## H-terminated Si(100)-(2×1), one H per surface dimer atom, reaction Si-H* + SiHCl3 → Si-SiHCl2* + HCl, 1.18 nm² cell
optB88-vdW//r2SCAN+rVV10 results
remark: r2SCAN+rVV10 missed its lab check on barriers
activation energy from the adsorbed state: 1.85 eV
transition-state energy relative to the separated reactants: 1.43 eV

## HfO$_2$($\bar{1}$11) (monoclinic, chlorinated, terminal Cl 2.3/nm², bridging Cl 6.9/nm²), reaction Cl* + BuSH → SBu* + HCl (BuSH = butanethiol), 1.31 nm² cell
optB88-vdW//r2SCAN+rVV10 results
remark: r2SCAN+rVV10 missed its lab check on barriers; includes the strain of a crowded layer
activation energy from the adsorbed state: 1.74 eV
transition-state energy relative to the separated reactants: 1.10 eV

## a-Al$_2$O$_3$ with an OH site density of 7.2 sites/nm², reaction MoCp2H2 → MoH(C5H5)2* + H* (MoCp2H2 = bis(cyclopentadienyl)dihydridomolybdenum), 1.11 nm² cell
rev-vdW-DF2//r2SCAN+rVV10 results
remark: r2SCAN+rVV10 missed its lab check on barriers; one patch of a glass that a learned potential made; the slab has a lower form
activation energy from the adsorbed state: 1.98 eV
transition-state energy relative to the separated reactants: 0.98 eV

## amorphous SiO2 with 4.1 OH per nm², etch step (*O)SiF3 + H2O(g) → *OH + SiF3(OH)(g) (H2O breaking the last Si-O back bond; once the site has reacted with 2 HF), at a site where one Si atom starts bonded to F at 1.57, F at 1.57, F at 1.57, O at 1.59 Å, 1.45 nm² cell
r2SCAN+rVV10 results
remark: this method missed its lab check on barriers; one patch of a glass that a learned potential made; one site of one small amorphous model; the surface is metastable, as it has a lower form
activation barrier relative to the adsorbed state: 1.44 eV
transition-state energy relative to the separated reactants: 0.58 eV
reverse activation barrier relative to the adsorbed products: 0.96 eV

## bare Cu(111), reaction hexyne → C6H9* + H* (by C-H scission; hexyne = 3-hexyne), 0.88 nm² cell
optB88-vdW//r2SCAN+rVV10 results
remark: r2SCAN+rVV10 missed its lab check on barriers
activation energy from the adsorbed state: 1.30 eV
transition-state energy relative to the separated reactants: -0.06 eV

## NH$_2$/NH-terminated amorphous Si$_3$N$_4$ (4.3 NH$_2$/nm², 4.3 NH/nm²), reaction C3H4F3S* → C3H3F3 + S* + H* at a full inhibitor layer of CF3C2H4SH (bound by CF3C2H4SH + NH2* → C3H4SF3* + NH3; 3.4 per nm²), 1.16 nm² cell
rev-vdW-DF2//r2SCAN+rVV10 results
remark: r2SCAN+rVV10 missed its lab check on layers' densities and losses; its edge-sharing tetrahedra may be unusually reactive; one patch of a glass that a learned potential made; the slab has a lower form
reaction barrier: 1.86 eV
reaction energy ΔE, products in the adsorbed state: 1.03 eV
reaction energy to the separated products: 1.46 eV
E$_{des}$ of the gaseous product: 0.42 eV

## Si$_{0.5}$Ge$_{0.5}$(100)(2×1) with one Cl per dimer atom, etch step (*Si)SiCl3 + *Ge-Cl → *Si-*Ge + SiCl4(g), where the two that stay were already bonded before the step (SiCl4 leaving, with a neighbour's Cl; once the site has reacted with 2 HCl), 1.22 nm² cell
rev-vdW-DF2//r2SCAN+rVV10 results
remark: r2SCAN+rVV10 missed its lab check on barriers; includes the strain of a crowded layer; one random arrangement of the alloy
energy barrier: 1.06 eV
reverse activation barrier relative to the adsorbed products: 0.91 eV

## TiN(111) terminated by a full O overlayer where the next N plane would sit, with one H per three O, reaction O-[C5H13O2Si]* + MoCl5 → O-MoCl4* + [C5H13O2Si]Cl at a full inhibitor layer of trimethoxy(propyl)silane (bound by Si(nPr)(OMe)3 + H* → SiC5H13O2* + CH4O; 1.8 per nm²), 1.62 nm² cell
rev-vdW-DF2//r2SCAN+rVV10 results
remark: not checked against measurements; the adsorbed precursor is ionized, so this holds only at about one per cell
activation energy from the adsorbed state: 2.43 eV